Simulation summary

BiGe<sub>11</sub>Sc<sub>16</sub> in P-4, #81 | DFT (r2SCAN) | net magnetic moment: 0.00 μB/atom
TiW2N4 in Pnnm | DFT (r2SCAN) | volume: 10.5 Å³/atom